DFT results

Calculations on Hf8Ga7N8S2Cl4 (No. 147) with r²SCAN+rVV10 yield an enthalpy of formation of -1.54 eV atom⁻¹.
With r²SCAN+rVV10, we obtain for the (001) surface of In2BeGeN4 (No. 82) (remark: may be polar) a surface energy γ of 2.45 J/m^2.
Calculations on GaIn3Ba2P4 (No. 156) with r²SCAN+rVV10 yield a calculated band gap of 0.35 eV.
Calculations on HgRaKAs (No. 216) with r²SCAN+rVV10 yield a volume of 33.0 A^3/atom.
With Boltzmann equation in PET-MAD, on a structure that the potential relaxed and DFT didn't, we obtain for cristobalite-type BAsO4 (temperature: 300) a proportion of lattice thermal conductivity due to interband phonon tunnelling at room temperature (Boltzmann transport, machine-learned interatomic potential) of 0.21 %, a MLIP-BTE ratio of four-phonon to total scattering for heat-conducting modes at room temperature of 9.1 %, a Λ50 at room temperature (phonon BTE, MLIP) of 75.3 nm, an a-axis lattice thermal conductivity at room temperature (BTE, machine-learned potential) of 43.92 W/m·K, a MLIP-BTE κl ∥ b at room temperature of 43.92 W/m·K and a lattice thermal conductivity along the c axis at room temperature (BTE, MLIP) of 36.94 W/m·K.
Calculations on BiAu3La3Sb3 (No. 161) (species: O2) with HSE06 yield an exothermicity of the O2 uptake reaction of 7.77 eV per molecule and a first-step O2 uptake by mass of 0.7 %.
In the lab, Bi2PbTe4 (R-3m) shows a density of 7.93 g/cm³ (trigonal, X-ray density). Calculations on Bi2PbTe4 (No. 166) with HSE06+D3 yield a calculated Eg (direct) of 0.88 eV, a density of 8.19 g cm⁻³ and a formation energy with respect to competing phases of 16 meV per atom.
With r2SCAN, we obtain for Ag3Ge2Si3P6 (No. 217) an enthalpy of formation of -0.15 eV atom⁻¹.
Calculations on Mo2NbKSi6N12 (No. 193) with r2SCAN yield a bulk modulus K of 113 GPa.
Calculations on VB3 (C2/m) (spin-orbit: if heavy) with r2SCAN yield a r2SCAN logarithmically averaged phonon energy ħω_log, with the spin-orbit coupling correction if any of 54.1 meV and a λ⟨ω²⟩ (r2SCAN, with any SOC correction) of 880 meV².
With r2SCAN, we obtain for Ni9In7Ga2 (P-62m) a magnetic moment per atom of 0.00 μ_B/atom.
Calculations on hambergite (Be2BO4H) with r2SCAN yield a bulk modulus K of 80 GPa.
With HSE06, we obtain for HfEuLi2F8 (No. 82) a calculated band gap of 3.23 eV.
Calculations on Ti2ZnMgO6 (No. 146) with HSE06 yield a calculated Eg (direct) of 5.10 eV, a density of 4.56 g cm⁻³ and a formation energy with respect to competing phases of 17 meV per atom.
Calculations on IrNbAu2Te4 (No. 10) (non-spin-polarized) with r²SCAN+rVV10 yield a volume of 27.7 A^3/atom.
With r2SCAN, we obtain for MnGeN2 (No. 122) a volume of 11.8 A^3/atom.